Calculated properties

According to r²SCAN, Zr3SiGe2 (space group C2/c) has a density of states within about 0.4 eV of the Fermi energy of 0.343 states/eV per atom and a ΔH_mix relative to ZrSi (Cmcm) and ZrGe (Cmcm) of 7.519 meV atom⁻¹.